Calculated properties

Q: What does vdW-DF2 give for Cd substituting for Ga in Sr2Ni9Ga (Cmmm) (1 in 4)?
A: The density of states N(E) averaged over approximately E_F ± 0.4 eV is 1.272 states/eV per atom, the spin polarisation of the electronic states near the Fermi level is -15.45 %, the total magnetic moment per cell is 5.439 Bohr magnetons and the largest single-site spin moment (m_max) is 0.287 Bohr magnetons.

Task: estimate the MS0 result for BeZn₂Te₃(100) (Imm2) (t_film = 8.4 Å).
Answer: electron affinity 3.03 eV